Simulation summary

hydroxylated monoclinic ZrO2(-111) with 4.5×10¹⁴ cm⁻² bridging OH groups, reaction OH* + CF3COOH → O2CCF3* + H2O (surface group's replacement), slab model with a 1.33 nm² lateral cell
functional: r2SCAN+rVV10
remark: the product isn't quite the equation's
Zr–O distance for the bond formed in the reaction, in the product: 2.28 Å

low-cristobalite SiO2(101) with 4.9 single silanol groups per square nanometre, reaction O-Zr(NEtMe)3* + H2O → O-Zr(NEtMe)2(OH)* + HNEtMe (co-reactant's ligand exchange; following O-H* + Zr(NEtMe)4 → O-Zr(NEtMe)3* + HNEtMe; the grafted Zr is bonded to one O and one OH of the surface), slab model with a 1.63 nm² lateral cell
functional: r2SCAN+rVV10
Zr–O distance for the bond formed in the reaction, in the product: 2.03 Å
H–O distance for the bond formed in the reaction, in the product: 1.00 Å